Q: What does r2SCAN + Boltzmann transport with a constant relaxation time give for Hf3Ir5B2 in No. 127 (r²SCAN geometry) (remark: this method missed its lab check on Hall coefficients for a constant mean free path; a component's sign depends on the scattering that is assumed; so anisotropic that a polycrystal's value can lie far from the mean; numerically unsure, as it hardly conducts in one direction)?
A: The ordinary low-field Hall coefficient R_H for B ∥ a at 295 K (negative for electrons) is 1.77 ×10⁻¹⁰ m³/C, the ordinary weak-field Hall coefficient at 295 K with the field along the c axis (negative for electron-like carriers) is -73.4 ×10⁻¹⁰ m³/C and the 295 K ordinary Hall coeff. (low field, avg. over directions, − for electrons, + for holes) is -23.3 ×10⁻¹⁰ m³/C.

Q: What does r2SCAN+rVV10 give for single Pt atom on a pristine 2D InSe sheet, one monolayer thick and freestanding (remark: this method missed its lab check)?
A: The binding strength at the deepest site, measured from the isolated atom (positive if bound) is 5.64 eV, the saddle-point energy for permeation relative to the free atom is -3.59 eV, the energy of the Pt atom at its global minimum site, bulk Pt as reference is 0.47 eV and the E_f of the penetration transition state (μ_Pt = bulk Pt) is 2.52 eV.